amorphous GaZnO_x (Ga/Zn = 1/1), Ga atom (with a share of the trapped electrons; neighbours O at 1.87, 1.90 and 1.99 Å; nearest metal Ga at 2.46 Å; 4.18 Å from the defect) at interstitial H (charge -1; as a hydroxyl; nearest metals Zn at 2.4 Å, Zn at 2.5 Å, Ga at 2.6 Å, Ga at 2.8 Å and Zn at 3.0 Å) by HSE06 on r2SCAN geometries (remark: such values missed their lab check; a learned potential made the glass; metals trap two of the electrons; includes a lasting rearrangement of the glass) → quadrupole interaction constant C_Q of the ⁷¹Ga nucleus 21.9 MHz, electric field gradient asymmetry parameter 0.52
amorphous GaZnO_x (Ga/Zn = 5/1), Ga atom (bonded to 5 O; 3.38 Å from the defect) at an O vacancy (charge +2; the missing O was bonded to 2 Ga and 1 Zn; nearest metals Ga at 1.6 Å, Ga at 2.4 Å, Zn at 2.8 Å, Ga at 3.4 Å and Ga at 3.6 Å) by LAK on r2SCAN geometries (remark: such values missed their lab check; a learned potential made the glass) → quadrupole interaction constant C_Q of the ⁷¹Ga nucleus 5.7 MHz
amorphous InGaO_x (In/Ga = 1/5), Ga atom (bonded to 5 O; 3.98 Å from the defect) at interstitial H (charge -1; as H on metal; nearest metals Ga at 1.7 Å, In at 1.8 Å, Ga at 2.3 Å, In at 2.8 Å and Ga at 3.6 Å) by LAK on r2SCAN geometries (remark: such values missed their lab check; a learned potential made the glass; usually not the lowest form at this charge) → quadrupole interaction constant C_Q of the ⁷¹Ga nucleus -15.3 MHz
non-crystalline In–Ga–Zn oxide with [In]:[Ga]:[Zn] = 1:4:1, Ga atom (bonded to 4 O; 2.92 Å from the defect) at an O vacancy (charge 0; the missing O was bonded to 2 Ga and 1 Zn; nearest metals Zn at 1.3 Å, Ga at 1.5 Å, Ga at 2.9 Å, Ga at 3.2 Å and Ga at 3.3 Å) by r2SCAN meta-GGA (remark: such values missed their lab check; a learned potential made the glass) → quadrupole interaction constant C_Q of the ⁷¹Ga nucleus -23.0 MHz, electric field gradient asymmetry parameter 0.58